Computed values

Calculations on Mn substituting for Ge in Fe3Ge (Pm-3m) (1 in 8) with r2SCAN+rVV10 (remark: doubtful: the run may have ended in a false, metastable or unconverged electronic or spin state) yield a substitution energy of 1.07 eV.